Simulation summary

With r2SCAN+rVV10, we obtain for C$_{16}$H$_{36}$N$_{4}$NiO$_{4}$P$_{2}$S$_{4}$ in P$\bar{1}$ an EFG V$_{zz}$ (Ni) of -17.8 ×10²¹ V/m², a η of the EFG at Ni of 0.11, a magnitude of e²qQ/h at the Ni site of 69.9 MHz, a highest NQR transition frequency for Ni of 35.0 MHz, an EFG V$_{zz}$ (P) of -3.52 ×10²¹ V/m² and a η of the EFG at P of 0.93. Calculations on ordered YPt$_{2}$Ga$_{0.5}$Al$_{0.5}$ in P$\bar{3}$m1 with r2SCAN meta-GGA yield an EFG V$_{zz}$ (Al) of 2.95 ×10²¹ V/m², a η of the EFG at Al of 0.00, a magnitude of e²qQ/h at the Al site of 10.5 MHz and a highest NQR transition frequency for Al of 3.14 MHz. Calculations on Al$_{2}$Ag$_{3}$Y in Cmcm with r2SCAN meta-GGA yield an EFG V$_{zz}$ (Y) of 1.47 ×10²¹ V/m², a η of the EFG at Y of 0.72, an EFG V$_{zz}$ (Al) of -0.88 ×10²¹ V/m², a η of the EFG at Al of 0.62, a magnitude of e²qQ/h at the Al site of 3.10 MHz and a highest NQR transition frequency for Al of 0.873 MHz. Calculations on ordered Au$_{7}$In$_{0.5}$Al$_{0.5}$ in Amm2 with r2SCAN meta-GGA yield an EFG V$_{zz}$ (In) of -0.80 ×10²¹ V/m², a η of the EFG at In of 0.78, a magnitude of e²qQ/h at the In site of 14.9 MHz, a highest NQR transition frequency for In of 2.35 MHz, an EFG V$_{zz}$ (Al) of -1.28 ×10²¹ V/m² and a η of the EFG at Al of 0.96. With r2SCAN+U, we obtain for Sr2La2CuMnO8 in C2/m an EFG V$_{zz}$ (Cu) of -15.5 ×10²¹ V/m², a η of the EFG at Cu of 0.26, a magnitude of e²qQ/h at the Cu site of 82.5 MHz, a highest NQR transition frequency for Cu of 41.7 MHz, an EFG V$_{zz}$ (Mn) of -3.06 ×10²¹ V/m² and a η of the EFG at Mn of 0.49. Calculations on cattiite (Mg$_{3}$(PO$_{4}$)$_{2}$·22H$_{2}$O) with r2SCAN+rVV10 yield an EFG V$_{zz}$ (P) of -0.44 ×10²¹ V/m² and a η of the EFG at P of 0.20. Calculations on SnMgRb$_{2}$Se$_{4}$ in I$\bar{4}$2m with r2SCAN+rVV10 yield an EFG V$_{zz}$ (Rb) of 5.67 ×10²¹ V/m², a η of the EFG at Rb of 0.14, a magnitude of e²qQ/h at the Rb site of 18.3 MHz, a highest NQR transition frequency for Rb of 9.18 MHz, an EFG V$_{zz}$ (Mg) of -0.82 ×10²¹ V/m² and a η of the EFG at Mg of 0.00. With r2SCAN+rVV10, we obtain for NbTl$_{2}$KO$_{4}$ in Pmn2$_{1}$ an EFG V$_{zz}$ (Nb) of -1.88 ×10²¹ V/m², a η of the EFG at Nb of 0.14, a magnitude of e²qQ/h at the Nb site of 14.5 MHz and a highest NQR transition frequency for Nb of 2.42 MHz.